Simulation summary

At the HSE06//r2SCAN+rVV10 level, the reaction 1/2 F2(g) → F(surface) on initially bare diamond(100), with symmetric dimers (2×1), after adsorbing 2.0 F per nm² (1.01 nm² cell) (remark: r2SCAN+rVV10 missed its lab check on metals; r2SCAN+rVV10's magnetism here may be an artefact) shows an integral reaction energy at this coverage, averaged from zero coverage of -3.93 eV.
At the RPBE//r2SCAN+rVV10 level, the reaction HF(g) → HF(surface, split or whole) on AlN(10-10), with one OH on each top Al and one H on each top N, after adsorbing 4.3 HF per nm² (0.93 nm² cell) (remark: not checked against measurements; a rebuilt layer, which a real surface needn't reach; the starting surface has a lower form) shows an integral reaction energy at this coverage, averaged from zero coverage of -1.89 eV and a mean reaction energy between 2.2 nm⁻² and this coverage of -2.07 eV.
At the (RPA+rSE)@PBEsol//r2SCAN+rVV10 level, the reaction HCl(g) → HCl(surface, split or whole) on Si0.5Ge0.5(100)-(2×1) with one H per dimer atom, at an adsorbed HCl amount of 4.9 nm⁻² (A = 1.23 nm² per surface cell) (remark: r2SCAN+rVV10 missed its lab check on metals; a rebuilt layer, which a real surface needn't reach; one random arrangement of the alloy) shows an integral reaction energy at this coverage, averaged from zero coverage of -0.86 eV.
At the RPBE//r2SCAN+rVV10 level, the reaction 1/2 H2(g) → H(surface) on initially bare Al(110), after adsorbing 26.7 H per nm² (0.90 nm² cell) (remark: r2SCAN+rVV10 missed its lab check; a rebuilt layer, which a real surface needn't reach) shows an integral reaction energy at this coverage, averaged from zero coverage of 0.10 eV and a mean reaction energy between 17.8 nm⁻² and this coverage of 0.02 eV.
At the RPBE//r2SCAN+rVV10 level, the reaction H2O(g) → O(surface) + H2(g) on O-covered Ge(100) at 6.3 O atoms/nm², starting from the clean p(2×2) buckled-dimer surface (A = 1.28 nm² per surface cell) (remark: r2SCAN+rVV10 missed its lab check on metals; a rebuilt layer, which a real surface needn't reach) shows an integral reaction energy at this coverage, averaged from zero coverage of -0.01 eV.
At the rev-vdW-DF2//r2SCAN+rVV10 level, the reaction 1/2 O2(g) → O(surface) on O-covered Ru(10-10) at a coverage of 4.4 O atoms/nm², starting from the clean surface (A = 0.92 nm² per surface cell) (remark: r2SCAN+rVV10 missed its lab check; r2SCAN+rVV10's magnetism here may be an artefact) shows an integral reaction energy at this coverage, averaged from zero coverage of -2.93 eV and a mean reaction energy between 2.2 nm⁻² and this coverage of -2.96 eV.
At the rev-vdW-DF2//r2SCAN+rVV10 level, the reaction 1/2 H2(g) → H(surface) on Si(110) with a full top-site H termination (one H per top Si atom) after adsorbing 6.4 H per nm² (A = 1.25 nm² per surface cell) (remark: r2SCAN+rVV10 missed its lab check on metals; a rebuilt layer, which a real surface needn't reach) shows an integral reaction energy at this coverage, averaged from zero coverage of 0.07 eV and a mean reaction energy between 4.8 nm⁻² and this coverage of 0.03 eV.
According to rev-vdW-DF2//r2SCAN+rVV10, the reaction O(surface) + 2 HBr(g) → 2 Br(surface) + H2O(g) on surface obtained from bare a-HfO2 by exchanging 2.5 O per nm² for 2 Br apiece (A = 1.20 nm² per surface cell) (remark: not checked against measurements; a rebuilt layer, which a real surface needn't reach; one patch of a glass that a learned potential made) has an integral reaction energy at this coverage, averaged from zero coverage of -1.72 eV and a mean reaction energy between 0.8 nm⁻² and this coverage of -1.33 eV.
According to RPBE//r2SCAN+rVV10, the reaction OH(surface) + 1/2 F2(g) → F(surface) + 1/2 O2(g) + 1/2 H2(g) on 4H-SiC(0001), with one OH on each top Si atom, after replacing 6.1 OH per nm² by F (0.98 nm² cell) (remark: r2SCAN+rVV10 missed its lab check on metals; on the hexagonally stacked one of this polytype's two terraces; the starting surface has a lower form) has an integral reaction energy at this coverage, averaged from zero coverage of -0.69 eV.
At the rev-vdW-DF2//r2SCAN+rVV10 level, the reaction O(surface) + 2 HF(g) → 2 F(surface) + H2O(g) on initially bare MgO(100) with 11.4 O per nm² removed and 2 F put in place of each (A = 1.41 nm² per surface cell) (remark: not checked against measurements; a rebuilt layer, which a real surface needn't reach; the slab may be too thin) shows an integral reaction energy at this coverage, averaged from zero coverage of -2.03 eV and a mean reaction energy between 8.5 nm⁻² and this coverage of -1.61 eV.
According to r2SCAN+rVV10, the reaction OH(surface) + 1/2 F2(g) → F(surface) + 1/2 O2(g) + 1/2 H2(g) on SiO2 (amorphous, OH-terminated, rearranged) with F substituted for OH at an areal density of 0.7 nm⁻² (A = 1.45 nm² per surface cell) (remark: not checked against measurements; one patch of a glass that a learned potential made) has an integral reaction energy at this coverage, averaged from zero coverage of -0.71 eV.
At the r2SCAN+rVV10 level, the reaction HF(g) → HF(surface, split or whole) on fluorinated wurtzite ZnO(0001), with 5.6 bridging F per nm², after adsorbing 1.8 HF per nm² (1.08 nm² cell) (remark: not checked against measurements; a rebuilt layer, which a real surface needn't reach; the polar slab has an unscreened field) shows an integral reaction energy at this coverage, averaged from zero coverage of -1.69 eV and a mean reaction energy between 0.9 nm⁻² and this coverage of -1.56 eV.
According to RPBE//r2SCAN+rVV10, the reaction S(surface) + H2O(g) → O(surface) + H2S(g) on O-substituted monolayer MoS2 with 2.9 S atoms per nm² replaced (A = 1.40 nm² per surface cell) (remark: not checked against measurements) has an integral reaction energy at this coverage, averaged from zero coverage of 0.95 eV and a mean reaction energy between 0.7 nm⁻² and this coverage of 0.97 eV.
According to r2SCAN+rVV10, the reaction O(surface) + 2 HF(g) → 2 F(surface) + H2O(g) on (111) surface of cubic bixbyite In2O3, initially clean, after substitution of 2 F for each of 0.6 O atoms per nm² (A = 1.78 nm² per surface cell) (remark: not checked against measurements) has an integral reaction energy at this coverage, averaged from zero coverage of -2.35 eV.
According to HSE06//r2SCAN+rVV10, the reaction HF(g) → HF(surface, split or whole) on hydroxylated α-Al2O3(0001) with 15.3 bridge-bonded OH per nm², after HF adsorption of 0.7 per nm² (A = 1.37 nm² per surface cell) (remark: not checked against measurements; a rebuilt layer, which a real surface needn't reach) has an integral reaction energy at this coverage, averaged from zero coverage of -1.21 eV.
At the r2SCAN+rVV10 level, the reaction 1/2 N2(g) → N(surface) on N-covered Mo(100) at a coverage of 15.2 N atoms/nm², starting from the clean surface (A = 0.79 nm² per surface cell) (remark: this method missed its lab check; a rebuilt layer, which a real surface needn't reach; r2SCAN+rVV10's magnetism here may be an artefact) shows an integral reaction energy at this coverage, averaged from zero coverage of -1.60 eV and a mean reaction energy between 10.1 nm⁻² and this coverage of -0.52 eV.
According to RPBE//r2SCAN+rVV10, the reaction H2S(g) → S(surface) + H2(g) on S-covered Cu(110) at a coverage of 2.8 S atoms/nm², starting from the clean surface (A = 0.72 nm² per surface cell) (remark: r2SCAN+rVV10 missed its lab check) has an integral reaction energy at this coverage, averaged from zero coverage of -1.20 eV.
According to r2SCAN+rVV10, the reaction N(surface) + 3/2 F2(g) → 3 F(surface) + 1/2 N2(g) on Si3N4(0001) (β phase, starting termination 6.0 F/nm² and 6.0 NH/nm², then N → 3 F at 2.0 sites/nm²) (A = 1.50 nm² per surface cell) (remark: not checked against measurements; a rebuilt layer, which a real surface needn't reach) has an integral reaction energy at this coverage, averaged from zero coverage of -10.11 eV.
At the r2SCAN+rVV10 level, the reaction H2O(g) → O(surface) + H2(g) on initially clean RuAl(110) after adsorption of 23.9 O atoms per nm² (A = 1.00 nm² per surface cell) (remark: this method missed its lab check; a rebuilt layer, which a real surface needn't reach; r2SCAN+rVV10's magnetism here may be an artefact) shows an integral reaction energy at this coverage, averaged from zero coverage of -1.44 eV.
According to rev-vdW-DF2//r2SCAN+rVV10, the reaction HCl(g) → Cl(surface) + 1/2 H2(g) on initially clean TiN(100) after adsorption of 8.4 Cl atoms per nm² (A = 0.71 nm² per surface cell) (remark: not checked against measurements) has an integral reaction energy at this coverage, averaged from zero coverage of -1.19 eV.
According to r2SCAN+rVV10, the reaction H2O(g) → O(surface) + H2(g) on O-covered W(110) at a coverage of 3.5 O atoms/nm², starting from the clean surface (A = 0.85 nm² per surface cell) (remark: this method missed its lab check) has an integral reaction energy at this coverage, averaged from zero coverage of -2.07 eV.
At the RPBE//r2SCAN+rVV10 level, the reaction OH(surface) + HCl(g) → Cl(surface) + H2O(g) on hydroxylated anatase TiO2(001) [4.7 terminal OH nm⁻², 3.1 OH nm⁻² → Cl] (A = 1.28 nm² per surface cell) (remark: not checked against measurements) shows an integral reaction energy at this coverage, averaged from zero coverage of 0.00 eV and a mean reaction energy between 1.6 nm⁻² and this coverage of 0.08 eV.
At the (RPA+rSE)@PBEsol//r2SCAN+rVV10 level, the reaction HF(g) → HF(surface, split or whole) on clean (110) surface of GaAs following HF adsorption to a coverage of 4.4 molecules/nm² (A = 1.35 nm² per surface cell) (remark: r2SCAN+rVV10 missed its lab check on metals) shows an integral reaction energy at this coverage, averaged from zero coverage of -1.23 eV.
According to HSE06//r2SCAN+rVV10, the reaction HCl(g) → HCl(surface, split or whole) on (111) surface of cubic bixbyite Y2O3, initially clean, following adsorption of 1.5 HCl nm⁻² (A = 1.94 nm² per surface cell) (remark: not checked against measurements) has an integral reaction energy at this coverage, averaged from zero coverage of -3.10 eV and a mean reaction energy between 0.5 nm⁻² and this coverage of -3.04 eV.